Compound; Symmetry; System; Theory; Cauchy stress at 18% tensile strain [GPa]; Cauchy stress at 21% tensile strain [GPa]; Cauchy stress at 24% tensile strain [GPa]
cubic Si; Fd-3m; uniaxial strain ⊥ (111), zero transverse strain; DFT (PBEsol); 20.0; 19.7; 18.4